Computed values

## LiPtO(AsO4) (P-1)
HSE06 results
aa component of the lattice thermal conductivity tensor at 300 K (phonon Boltzmann equation, DFT-HSE06): 7.28 W/m·K
lattice thermal conductivity along the b axis at 300 K from the Boltzmann transport equation with HSE06: 8.86 W/m·K
phonon thermal conductivity along c at 300 K from Boltzmann transport calculations with the HSE06 hybrid functional: 10.41 W/m·K
mean free path above which phonons carry half of the heat at 300 K (Boltzmann transport, HSE06): 47.0 nm
HSE06-BTE average κ_lat at 300 K with no isotope scattering: 8.75 W/m·K
four-phonon scattering fraction for heat-carrying phonons at 300 K (BTE, HSE06): 10.2 %

## LiTa₃O₈ (C2/c)
HSE06 results
aa component of the lattice thermal conductivity tensor at 300 K (phonon Boltzmann equation, DFT-HSE06): 2.53 W/m·K
lattice thermal conductivity along the b axis at 300 K from the Boltzmann transport equation with HSE06: 2.52 W/m·K
phonon thermal conductivity along c at 300 K from Boltzmann transport calculations with the HSE06 hybrid functional: 3.41 W/m·K
mean free path above which phonons carry half of the heat at 300 K (Boltzmann transport, HSE06): 17.1 nm
HSE06-BTE average κ_lat at 300 K with no isotope scattering: 2.82 W/m·K
four-phonon scattering fraction for heat-carrying phonons at 300 K (BTE, HSE06): 10.5 %

## AuSbS₂ (P2₁/c)
HSE06 results
aa component of the lattice thermal conductivity tensor at 300 K (phonon Boltzmann equation, DFT-HSE06): 0.59 W/m·K
lattice thermal conductivity along the b axis at 300 K from the Boltzmann transport equation with HSE06: 0.52 W/m·K
phonon thermal conductivity along c at 300 K from Boltzmann transport calculations with the HSE06 hybrid functional: 0.90 W/m·K
mean free path above which phonons carry half of the heat at 300 K (Boltzmann transport, HSE06): 8.2 nm
HSE06-BTE average κ_lat at 300 K with no isotope scattering: 0.71 W/m·K
four-phonon scattering fraction for heat-carrying phonons at 300 K (BTE, HSE06): 19.0 %

## CaVO(AsO₄) (P2₁)
HSE06 results
remark: without scattering by spins
aa component of the lattice thermal conductivity tensor at 300 K (phonon Boltzmann equation, DFT-HSE06): 1.79 W/m·K
lattice thermal conductivity along the b axis at 300 K from the Boltzmann transport equation with HSE06: 1.25 W/m·K
phonon thermal conductivity along c at 300 K from Boltzmann transport calculations with the HSE06 hybrid functional: 1.77 W/m·K
HSE06-BTE average κ_lat at 300 K with no isotope scattering: 1.62 W/m·K
HSE06 BTE lattice thermal conductivity κ_L in the best-conducting direction at 300 K: 1.79 W/m·K